Simulation summary

r2SCAN shifted to the HSE06 gap with spin–orbit coupling run on KPb2BiCl8 (P2/m) finished: refractive index at long wavelengths = 2.01, electronic permittivity = 4.04, refractive index at 589 nm = 2.12, birefringence at long wavelengths = 0.060, birefringence at 589 nm = 0.080, Abbe number = 10